Simulation summary

| formula | system | functional | remark | result |
|---|---|---|---|---|
| amorphous oxide with a metal composition of In:Ga:Zn = 1:3:6 | O atom (bonded to 1 Ga and 3 Zn; 2.62 Å from the defect) at interstitial H (charge -1; as H on metal; nearest metals Zn at 1.6 Å, Ga at 2.4 Å, Zn at 2.8 Å, Zn at 2.9 Å and Zn at 3.0 Å) | DFT (r2SCAN) | such values missed their lab check; a learned potential made the glass; usually not the lowest form at this charge; the sign means little, as η is near 1 | C_Q (e²qQ/h) of ¹⁷O -3.11 MHz; EFG asymmetry parameter η 0.96 |
| P42/nmc tetragonal HfO$_2$, Sc on 6.25% of cation sites, compensating O vacancies on 1.56% of O sites | film constrained in plane to the (111) net of the polar phase, biaxially strained by +2%, own lowest-energy orientation, alloy modeled by one Hf$_{30}$Sc$_2$O$_{63}$ SQS | DFT (r2SCAN) | not checked against measurements; the tetragonal cell is distorted, and is tetragonal only on average | mean optical dielectric constant 4.63 |
| a-Al$_2$O$_3$ with a surface OH coverage of 7.2 per nm² | reaction CHO2* + H* → H2 + CO2* at a full inhibitor layer of HCOOH (bound by HCOOH + OH* → CHO2* + H2O; 4.5 per nm²), simulation cell cross-section 1.11 nm² | transition-state theory on HSE06-D3(BJ)//r2SCAN+rVV10 | r2SCAN+rVV10 missed its lab check on layers' densities and losses; a product that is written as adsorbed lies loose; one patch of a glass that a learned potential made; other bonds change too; the initial surface has a lower form; the loss may only thin the layer; the slab has a lower form; with estimated vibrations | lg(r$_{net}$ / s⁻¹) per site, competing pathways excluded, T = 150 °C -12.8; lg(r$_{net}$ / s⁻¹) per site, competing pathways excluded, T = 250 °C -7.8; lg(r$_{net}$ / s⁻¹) per site, competing pathways excluded, T = 350 °C -4.4; lg(r$_{net}$ / s⁻¹) per site, competing pathways excluded, T = 450 °C -1.9 |
| gas-phase dissociative ionization e⁻ + InMeBr2 → InMeBr⁺ + Br + 2 e⁻ | - | r2SCAN-D4//ωB97X-D3(BJ) | not checked against measurements | 0 K thermochemical limit for the reaction 10.32 eV |
| single C atom adsorbed on Ti(0001) | - | r2SCAN+rVV10 | this method missed its lab check on barriers; the adatom is metastable, as it's lower once it enters or rearranges the surface; it may sink or react before it hops | adatom migration barrier for hopping in the most favorable direction 0.604 eV |
| a-SiO$_2$ with a surface OH coverage of 4.1 per nm² | reaction O-[C5H13O2Si]* + HfCl4 → O-HfCl3* + [C5H13O2Si]Cl at a full inhibitor layer of trimethoxy(propyl)silane (bound by Si(nPr)(OMe)3 + H* → SiC5H13O2* + CH4O; 2.8 per nm²), less one molecule per cell,, simulation cell cross-section 1.45 nm² | r2SCAN+rVV10 | not checked against measurements; an unconfirmed saddle; one patch of a glass that a learned potential made; the slab has a lower form | saddle-point energy relative to the isolated reactants 0.80 eV; activation energy E$_a$ referenced to the adsorbed state 2.07 eV |
| monoclinic HfO$_2$(-111) hydroxylated to 2.3 bridged and 2.3 terminal OH groups/nm² | surface O atom (bonded to 3 Hf, and to Zr of the adsorbate; 1.2 Å below the adsorbate-free surface's top heavy atom) beside reacted ZrCl4 (split into Cl3Zr (on Hf and O) and Cl (on Hf)), adsorbed at a surface density of 0.76 × 10¹⁴ per cm² | r2SCAN on r2SCAN+rVV10 geometries | other products may be lower | Q$_{Bader}$ of O (ground state) -1.36 e; q$_{Bader}$(O) with the core hole (hole charge included) -0.84 e |
| one extra Zn atom in 7% F fluorosilicate glass (SiOF) | charge state +1, E$_F$ at midgap, averaged over the lowest-energy site of each cell | DD-PBE0 on r2SCAN geometries | not checked against measurements; the glass is a bond-switching model | insertion energy relative to an isolated Zn atom 0.17 eV |
| oxygen vacancy in amorphous In$_2$O$_3$ | independent structural model 3 with 180 atoms | HSE06 (relaxed in HSE06) | a learned potential made the glass; not checked against measurements | long-range diffusion barrier relative to the most stable site, q = +2 1.14 eV |
| iPrOH adsorbed on a free monolayer of h-BN | intact molecule, surface coverage 0.74 nm^-2 | r2SCAN+rVV10 | not checked against measurements | adsorption energy E$_{ads}$ (negative = exothermic) -0.31 eV |
| amorphous In-Ga-Zn oxide (In:Ga:Zn = 1:2:1) | Zn atom (bonded to 4 O; 3.31 Å from the defect) at an O vacancy (charge 0; the missing O was bonded to 1 In and 2 Ga; nearest metals Ga at 1.4 Å, In at 1.7 Å, Ga at 2.9 Å, Zn at 3.3 Å and Ga at 3.4 Å) | HSE06 on r2SCAN geometries | such values missed their lab check; a learned potential made the glass | C_Q(⁶⁷Zn) -18.9 MHz |
| the gas-phase reaction GeH3Me → GeH2Me + H | - | a collision-limit estimate on ωB97M-V//PBE0-D3(BJ) | not checked against measurements | common logarithm of an upper bound on the high-pressure-limit rate constant in s⁻¹ at 200 °C -21.6; common logarithm of an upper bound on the high-pressure-limit rate constant in s⁻¹ at 300 °C -14.8; common logarithm of an upper bound on the high-pressure-limit rate constant in s⁻¹ at 400 °C -10.0 |